When Cu$_{3}$Au$_{3}$Ga$_{2}$ (space group Fmmm) is calculated with DFT (PBEsol) (remark: doubtful: the cell and its end members may not have kept one structure), the ΔE$_{mix}$ vs. Pm$\bar{3}$m Cu$_{3}$Ga and Pm$\bar{3}$m Au$_{3}$Ga is -2.818 meV atom⁻¹.
We ran HSE03 on Cu$_{5}$AuGa$_{2}$ (space group I4/mmm) (remark: doubtful: the cell and its end members may not have kept one structure) and found that its ΔE$_{mix}$ vs. Pm$\bar{3}$m Cu$_{3}$Ga and Pm$\bar{3}$m Au$_{3}$Ga is -8.092 meV atom⁻¹.